DFT results

compound; case; method; remark; result
aqueous equilibrium [Ru(H2O)6]³⁺ + P2O7⁴⁻ ⇌ [Ru(P2O7)(H2O)4]⁻ + 2 H2O; ligand, in any protonation state: pyrophosphate; r2SCAN-D4/SMD//B3LYP-D4 with no outer waters; "the same calculation in ωB97M-V/SMD missed its lab check; the method's mean absolute error on like measurements is 8.8 log units"; base-10 logarithm of the binding constant K at 25 °C 52.1
[Sn(H2O)5]²⁺ + C3H4N2 = [Sn(C3H4N2)(H2O)3]²⁺ + 2 H2O (aqueous); ligand, in any protonation state: pyrazole; r2SCAN-D4/SMD//B3LYP-D4 with 12 explicit outer waters; "the same calculation in ωB97M-V/SMD missed its lab check; the method's mean absolute error on like measurements is 1.9 log units"; base-10 logarithm of the binding constant K at 25 °C 0.1
the aqueous equilibrium [Co(CH2N5)(H2O)5]⁺ + CH2N5⁻ ⇌ [Co(CH2N5)2(H2O)4] + H2O; ligand, in any protonation state: 5-aminotetrazolate; ωB97M-V/C-PCM//B3LYP-D4 with no outer waters; the same calculation in ωB97M-V/SMD missed its lab check; base-10 logarithm of the binding constant K at 25 °C 6.4
the aqueous equilibrium [Pb(H2O)6]²⁺ + NO3⁻ ⇌ [Pb(NO3)(H2O)4]⁺ + 2 H2O; ligand, in any protonation state: nitrate; ωB97M-V/SMD//B3LYP-D4 with 12 explicit outer waters; "this method missed its lab check; the method's mean absolute error on like measurements is 1.8 log units"; "base-10 logarithm of the binding constant K at 25 °C 0.7; standard reaction Gibbs energy at 25 °C -3.8 kJ/mol"
aqueous equilibrium [Au(S2O3)(H2O)]⁻ + S2O3²⁻ ⇌ [Au(S2O3)2]³⁻ + H2O; ligand, in any protonation state: thiosulfate; PBE0-D3(BJ)/SMD//B3LYP-D4 with 12 explicit outer waters; "the same calculation in ωB97M-V/SMD missed its lab check; the method's mean absolute error on like measurements is 2.2 log units"; base-10 logarithm of the binding constant K at 25 °C 11.4
stepwise complex formation equilibrium [ScF3(H2O)3] + F⁻ ⇌ [ScF4(H2O)2]⁻ + H2O in aqueous medium; -; ωB97M-V/SMD//B3LYP-D4 with 12 explicit outer waters; "this method missed its lab check; the method's mean absolute error on like measurements is 1.8 log units"; "base-10 logarithm of the binding constant K at 25 °C 4.8; standard reaction Gibbs energy at 25 °C -27.3 kJ/mol"
the aqueous equilibrium [Fe(H2O)6]³⁺ + C4H4O4²⁻ ⇌ [Fe(C4H5O4)(OH)(H2O)4]⁺ + H2O; ligand, in any protonation state: succinate; ωB97M-V/SMD//B3LYP-D4 with no outer waters; "this method missed its lab check; the method's mean absolute error on like measurements is 8.1 log units"; "base-10 logarithm of the binding constant K at 25 °C 27.3; standard reaction Gibbs energy at 25 °C -155.6 kJ/mol"
the aqueous equilibrium [Pb(H2O)6]²⁺ + C2H4NO2⁻ ⇌ [Pb(C2H4NO2)(H2O)3]⁺ + 3 H2O; ligand, in any protonation state: glycinate; LC-ωPBE-D3(BJ)/SMD//B3LYP-D4 with no outer waters; "the same calculation in ωB97M-V/SMD missed its lab check; the method's mean absolute error on like measurements is 8.8 log units"; base-10 logarithm of the binding constant K at 25 °C 14.1
Cl⁻ coordination to aqueous [MoCl5(H2O)]⁻ that releases H2O and forms [MoCl6]²⁻; -; r2SCAN-D4/SMD//B3LYP-D4 with no outer waters; "the same calculation in ωB97M-V/SMD missed its lab check; the method's mean absolute error on like measurements is 8.8 log units; a species may have a lower form"; base-10 logarithm of the binding constant K at 25 °C 4.7
aqueous equilibrium [ZrF6]²⁻ + F⁻ ⇌ [ZrF7]³⁻; -; PBE0-D3(BJ)/SMD//B3LYP-D4 with 12 explicit outer waters; "the same calculation in ωB97M-V/SMD missed its lab check; the method's mean absolute error on like measurements is 2.2 log units"; base-10 logarithm of the binding constant K at 25 °C -6.7
reaction [La(H2O)9]³⁺ + NH2OH ⇌ [La(NH2OH)(H2O)7]³⁺ + 2 H2O in aqueous solution; ligand, in any protonation state: hydroxylamine; ωB97M-V/SMD//B3LYP-D4 with 12 explicit outer waters; "this method missed its lab check; the method's mean absolute error on like measurements is 1.8 log units"; "base-10 logarithm of the binding constant K at 25 °C 1.6; standard reaction Gibbs energy at 25 °C -9.3 kJ/mol"
NO3⁻ binding to [In(H2O)6]³⁺ in water (giving [In(NO3)(H2O)5]²⁺ + H2O); ligand, in any protonation state: nitrate; ωB97M-V/SMD//B3LYP-D4 with no outer waters; "this method missed its lab check; the method's mean absolute error on like measurements is 8.1 log units"; "base-10 logarithm of the binding constant K at 25 °C 2.9; standard reaction Gibbs energy at 25 °C -16.3 kJ/mol"
the aqueous equilibrium [Sr(H2O)9]²⁺ + C2O4²⁻ ⇌ [Sr(C2O4)(H2O)6] + 3 H2O; ligand, in any protonation state: oxalate; PBE0-D3(BJ)/SMD//B3LYP-D4 with 12 explicit outer waters; "the same calculation in ωB97M-V/SMD missed its lab check; the method's mean absolute error on like measurements is 2.2 log units"; base-10 logarithm of the binding constant K at 25 °C 5.2
C2H2N3⁻ binding to [Bi(H2O)8]³⁺ in water (giving [Bi(C2H3N3)(OH)(H2O)6]²⁺ + H2O); ligand, in any protonation state: 1,2,4-triazole; r2SCAN-D4/SMD//B3LYP-D4 with 12 explicit outer waters; "the same calculation in ωB97M-V/SMD missed its lab check; the method's mean absolute error on like measurements is 1.9 log units"; base-10 logarithm of the binding constant K at 25 °C 9.4
displacement of H2O from [Ru(H2O)6]³⁺ by NH3 to form [Ru(NH3)(H2O)5]³⁺ in aqueous solution; -; ωB97M-V/SMD//B3LYP-D4 with no outer waters; "this method missed its lab check; the method's mean absolute error on like measurements is 8.1 log units"; "base-10 logarithm of the binding constant K at 25 °C 12.1; standard reaction Gibbs energy at 25 °C -69.0 kJ/mol"
ligand substitution [Cu(H2O)4]⁺ + NO3⁻ → [Cu(NO3)(H2O)3] + H2O in aqueous solution; ligand, in any protonation state: nitrate; DLPNO-CCSD(T)/CBS//B3LYP-D4 plus ωB97M-V/SMD solvation with no outer waters; "the same calculation in ωB97M-V/SMD missed its lab check; the method's mean absolute error on like measurements is 9.5 log units"; base-10 logarithm of the binding constant K at 25 °C 1.1
HO2⁻ binding to [Ru(H2O)6]³⁺ in water (giving [Ru(HO2)(H2O)5]²⁺ + H2O); ligand, in any protonation state: peroxide; ωB97M-V/SMD//B3LYP-D4 with 12 explicit outer waters; "this method missed its lab check; the method's mean absolute error on like measurements is 1.8 log units"; "base-10 logarithm of the binding constant K at 25 °C 13.6; standard reaction Gibbs energy at 25 °C -77.8 kJ/mol"
solution-phase equilibrium C2H2N3⁻ + [Hg(H2O)6]²⁺ ⇌ [Hg(C2H3N3)(OH)(H2O)]⁺ + 4 H2O (solvent: water); ligand, in any protonation state: 1,2,4-triazole; ωB97M-V/C-PCM//B3LYP-D4 with no outer waters; the same calculation in ωB97M-V/SMD missed its lab check; base-10 logarithm of the binding constant K at 25 °C 22.7
solution-phase equilibrium C6H5O3⁻ + [Zn(H2O)6]²⁺ ⇌ [Zn(C6H5O3)(H2O)4]⁺ + 2 H2O (solvent: water); ligand, in any protonation state: maltolate; LC-ωPBE-D3(BJ)/SMD//B3LYP-D4 with no outer waters; "the same calculation in ωB97M-V/SMD missed its lab check; the method's mean absolute error on like measurements is 8.8 log units"; base-10 logarithm of the binding constant K at 25 °C 15.5
the aqueous equilibrium [Ga(C3H4N2)(H2O)5]³⁺ + C3H4N2 ⇌ [Ga(C3H4N2)2(H2O)4]³⁺ + H2O; ligand, in any protonation state: imidazole; PBE0-D3(BJ)/SMD//B3LYP-D4 with no outer waters; "the same calculation in ωB97M-V/SMD missed its lab check; the method's mean absolute error on like measurements is 8.8 log units"; base-10 logarithm of the binding constant K at 25 °C 5.8
solution equilibrium [Fe(H2O)6]^3+ + C3H5O3^- <=> [Fe(C3H5O3)(H2O)4]^2+ + 2 H2O with water as the solvent; ligand, in any protonation state: L-lactate; PBE0-D3(BJ)/SMD//B3LYP-D4 with 12 explicit outer waters; "the same calculation in ωB97M-V/SMD missed its lab check; the method's mean absolute error on like measurements is 2.2 log units"; base-10 logarithm of the binding constant K at 25 °C 3.7
ligand substitution [Ru(HO2)2(H2O)4]⁺ + HO2⁻ → [Ru(HO2)3(H2O)3] + H2O in aqueous solution; ligand, in any protonation state: peroxide; ωB97M-V/C-PCM//B3LYP-D4 with no outer waters; the same calculation in ωB97M-V/SMD missed its lab check; base-10 logarithm of the binding constant K at 25 °C 21.6
C6H12NO4⁻ binding to [Al(H2O)6]³⁺ in water (giving [Al(C6H13NO4)(OH)(H2O)4]²⁺ + H2O); ligand, in any protonation state: bicinate; PBE0-D3(BJ)/SMD//B3LYP-D4 with 12 explicit outer waters; "the same calculation in ωB97M-V/SMD missed its lab check; the method's mean absolute error on like measurements is 2.2 log units"; base-10 logarithm of the binding constant K at 25 °C 10.8
displacement of H2O from [Ga(H2O)6]³⁺ by CH5N to form [Ga(CH5N)(H2O)5]³⁺ in aqueous solution; ligand, in any protonation state: methylamine; ωB97M-V/C-PCM//B3LYP-D4 with no outer waters; the same calculation in ωB97M-V/SMD missed its lab check; base-10 logarithm of the binding constant K at 25 °C 8.9
aqueous-phase ligand substitution step [Cu(C3H4N2)(H2O)4]²⁺ + C3H4N2 ⇄ [Cu(C3H4N2)2(H2O)3]²⁺ + H2O; ligand, in any protonation state: imidazole; PBE0-D3(BJ)/SMD//B3LYP-D4 with 12 explicit outer waters; "the same calculation in ωB97M-V/SMD missed its lab check; the method's mean absolute error on like measurements is 2.2 log units"; base-10 logarithm of the binding constant K at 25 °C 3.9
C4H4NO2⁻ binding to [In(H2O)6]³⁺ in water (giving [In(C4H4NO2)(H2O)5]²⁺ + H2O); ligand, in any protonation state: succinimidate; ωB97M-V/C-PCM//B3LYP-D4 with no outer waters; the same calculation in ωB97M-V/SMD missed its lab check; base-10 logarithm of the binding constant K at 25 °C 25.3
the aqueous equilibrium [Fe(H2O)6]³⁺ + I⁻ ⇌ [FeI(H2O)5]²⁺ + H2O; -; PBE0-D3(BJ)/SMD//B3LYP-D4 with 12 explicit outer waters; "the same calculation in ωB97M-V/SMD missed its lab check; the method's mean absolute error on like measurements is 2.2 log units"; base-10 logarithm of the binding constant K at 25 °C -1.6
complexation reaction [Sc(H2O)7]³⁺ + C2O4²⁻ = [Sc(C2O4)(H2O)5]⁺ + 2 H2O in water; ligand, in any protonation state: oxalate; PBE0-D3(BJ)/SMD//B3LYP-D4 with no outer waters; "the same calculation in ωB97M-V/SMD missed its lab check; the method's mean absolute error on like measurements is 8.8 log units"; base-10 logarithm of the binding constant K at 25 °C 21.9
[Cu(H2O)4]⁺(aq) + CH3S⁻(aq) ⇌ [Cu(CH3S)(H2O)2](aq) + 2 H2O; ligand, in any protonation state: methanethiolate; ωB97M-V/C-PCM//B3LYP-D4 with no outer waters; the same calculation in ωB97M-V/SMD missed its lab check; base-10 logarithm of the binding constant K at 25 °C 16.8
aqueous-phase ligand substitution step [Pb(H2O)6]²⁺ + NH3 ⇄ [Pb(NH3)(H2O)5]²⁺ + H2O; -; DLPNO-CCSD(T)/CBS//B3LYP-D4 plus ωB97M-V/SMD solvation with no outer waters; "the same calculation in ωB97M-V/SMD missed its lab check; the method's mean absolute error on like measurements is 9.5 log units"; base-10 logarithm of the binding constant K at 25 °C 3.6
displacement of H2O from [In(H2O)6]³⁺ by NH3 to form [In(NH3)(H2O)5]³⁺ in aqueous solution; -; r2SCAN-D4/SMD//B3LYP-D4 with 12 explicit outer waters; "the same calculation in ωB97M-V/SMD missed its lab check; the method's mean absolute error on like measurements is 1.9 log units"; base-10 logarithm of the binding constant K at 25 °C 6.4
aqueous equilibrium [YF4(H2O)3]⁻ + F⁻ ⇌ [YF5(H2O)]²⁻ + 2 H2O; -; r2SCAN-D4/SMD//B3LYP-D4 with 12 explicit outer waters; "the same calculation in ωB97M-V/SMD missed its lab check; the method's mean absolute error on like measurements is 1.9 log units"; base-10 logarithm of the binding constant K at 25 °C -3.2